{"compound": "NaSrYWO6", "space_group": "P21", "system": "(110) surface", "method": "r2SCAN", "surface energy [J/m²]": 1.10}
{"compound": "Cu8Ge", "space_group": "No. 139", "system": "(301) face", "method": "PBEsol", "surface energy [J/m²]": 1.44}
{"compound": "Sr17Cu18AuP18", "space_group": "No. 5", "system": "(11-1) face", "method": "r2SCAN", "surface energy [J/m²]": 1.00}
{"compound": "ordered Mg0.8Zn0.2Se", "space_group": "No. 36", "system": "(010) face", "method": "r²SCAN+rVV10", "surface energy [J/m²]": 0.57}